DFT results

When the point defect Coᵢ in GaN (charge +1, spin 1, about C3v symmetry, nucleus: Ga with 4 N at 1.94 to 1.95 Å, 4.06 Å from the atom with the most spin, mean of 3 alike) is calculated with PBEsol on HSE06 geometries, the quadrupole coupling eQVzz/h of ⁶⁹Ga is 8.23 MHz and the net spin on the atom (in its Voronoi cell) is 0.013 electrons.